DFT results

crystal; system; theory; remark; log10 of the site-normalised net rate (s⁻¹) at 150 °C, parallel reactions not considered; log10 of the site-normalised net rate (s⁻¹) at 250 °C, parallel reactions not considered; log10 of the site-normalised net rate (s⁻¹) at 350 °C, parallel reactions not considered
amorphous SiO2 surface with an OH density of 4.1 nm⁻²; "reaction O-[C3H9Si]* + Hf(NEtMe)4 → O-Hf(NEtMe)3* + [C3H9Si]NEtMe (Hf(NEtMe)4 = tetrakis(ethylmethylamido)hafnium) at a full inhibitor layer of (dimethylamino)trimethylsilane (bound by SiMe3(NMe2) + H* → SiC3H9* + C2H7N; 2.8 per nm²), A = 1.45 nm², P = 10 Pa"; transition-state theory on r²SCAN+rVV10; "not checked against measurements; a higher saddle may lie on the way; from a constrained structure, not a true saddle; one patch of a glass that a learned potential made; the slab has a lower form; with estimated vibrations"; -31.6; -27.1; -24.0